SiHCl2 on IrSi(011) (axes b < a < c), Si termination, precovered with 19.1 Ir per nm², in-plane cell area 1.57 nm²; r²SCAN+rVV10//rev-vdW-DF2 (remark: the same calculation in rev-vdW-DF2 missed its lab check on clean surfaces; an adsorbed state may be short-lived); formation energy referenced to gas-phase HCl, SiH4 and H2: -3.89 eV
near-interface As_Ga in the Al2O3/As-terminated In0.5Ga0.5As(001) system, 5.4 Å into the In0.5Ga0.5As from interface 2, the lower As-terminated (001) face of In0.5Ga0.5As against Al2O3, at a site bonded to 4 As, Fermi level at the VBM of In0.5Ga0.5As, against grey As and α-Ga; r2SCAN (remark: one site in one model; not checked against measurements); ΔE_f, charge state +2: 2.07 eV; ΔE_f, charge state +1: 1.88 eV; ΔE_f, charge state 0: 1.97 eV; ΔE_f, charge state -1: 2.86 eV